DFT results

## Pb₂GeSe₃ [P3̄m1], sheared by +1.2% between the [0001] and [11̄00] axes
PBEsol results
energy relative to the unstrained structure: 0.623 meV atom⁻¹
τ_shear: 0.634 GPa